Simulation summary

We ran B3LYP-D4/C-PCM on the transition state in the aqueous cleavage of the B-O bond of B(OH)2-OSi(OH)3 (a cluster model of borosilicate glass) by water (no further explicit waters, etchant at 1 mol/L, direct path with no adduct; at this point: B-O forms, B-O breaks and H transfer) and found that its B(central)–O(leaving) bond length is 2.151 Å, its magnitude of the imaginary frequency ν‡ is 200 1/cm, its interatomic distance r(B-O) for the developing bond is 1.419 Å and its angle θ between the incipient bond and the bond to the leaving group (LG) is 98 deg.